DFT results

r2SCAN+rVV10 run on NaOH·2H2O (space group Pmm2) finished: calculated density = 1.66 g/cm3, crystal binding energy relative to isolated atoms = 3.57 eV per atom
r2SCAN run on NiAs-type iron mononitride finished: largest atom-resolved magnetic moment = 2.89 μ_B, magnetic polarization J = 0.00 T, spin polarization ratio at the Fermi energy (absolute value) = 0.0 %, magnetic energy difference ΔE = E_other − EFM (lowest-energy other order) = -18 meV per magnetic atom
r2SCAN+rVV10 run on tetragonal KGeCl5 (space group P4/m) finished: net spin moment = 0.00 Bohr magnetons per atom
r2SCAN run on tetragonal Al4GaCoZr (space group I4mm) finished: cell volume per atom = 16.2 Å3/atom
HSE06 run on tetragonal AuFeLi2As2 (space group P-4m2) finished: calculated Eg^dir = 0.92 eV
r2SCAN run on Ti2Co4CdSn (space group R-3m) finished: cell volume per atom = 13.9 Å3/atom
PBE run on monoclinic BiBr3 (bismuth(III) bromide) (space group C2/m) finished: formation energy = -0.77 eV per atom [experiment: BiBr3 (P21/c): formation enthalpy = -276.1 kJ/mol (298 K)]
r2SCAN run on orthorhombic MoVLiO4 (space group Imma), spin-unpolarized finished: formation energy = -2.17 eV per atom
r2SCAN run on Ba2La3Cu4O10 (space group I4mm) finished: net spin moment = 0.00 Bohr magnetons per atom
PBEsol+DMFT at 600 K with no U on the anions, paramagnetic run on monoclinic Fe2Lu3Na5O10 (space group C2/m), double counting: following, kelvin: 600 finished: energy gap from paramagnetic DMFT = 2.9 eV, maximum single-axis long-lived local moment of the paramagnetic phase from DMFT = 4.7 μ_B, largest unscreened (instantaneous) local moment along one axis within DMFT = 4.70 μ_B
r2SCAN+U run on triclinic CoCs3O3Br (space group P-1) finished: formation energy = -1.54 eV per atom
r2SCAN+rVV10 run on orthorhombic PdNa2Sb2 (space group Cmcm) finished: rigidity modulus = 12 GPa, Young modulus = 30 GPa